First-principles data

* PdNi7Ge4Si4 (Pm), neutral Pd-on-Ge antisite (next to 6 Ni and 2 Si), 32-atom cell: DFT (LDA) D(E) averaged from about 0.4 eV below to about 0.4 eV above E_F 0.332 states/eV per atom
* Ca8Bi3SbO2 (Amm2): DFT (LDA) hole eff. mass (directional harmonic avg.) 0.194 m0, mixing energy relative to Ca4Sb2O and Ca4Bi2O in the I4/mmm structure 0.509 meV/atom
* Al3BP4(010) (Cm, monoclinic), 5.6 Å thick: PBE+D3(BJ) ionization potential 5.39 eV
* CoFe(11-20) (R-3m, rhombohedral), 8.9 Å thick: DFT-PBE magnetic moment 2.17 μB/atom
* ordered Zr0.5Ti0.5O2(010) (P2_12_12, orthorhombic), 7.7 Å thick: rigid-ion Morse (force field) surface energy γ 1.93 J m-2
* beta-trisilicon tetranitride, neutral V_N (site 1 of 2), 28 atoms per supercell: DFT-PBE (remark: doubtful) calculated largest energy gap near the Fermi level 1.080 eV [observed: undoped Si3N4 (amorphous): band gap 5.0 eV (stoichiometric)]
* h-scandium(III) nitride: DFT-PBEsol calculated E_g 0.33 eV [observed: ScN (Fm-3m): band gap 0.9 eV]
* VWCN(11-20) (R3m, rhombohedral), 7.6 Å thick: DFT-PBEsol D(E) averaged from about 0.2 eV below to about 0.2 eV above E_F 0.606 states/eV per atom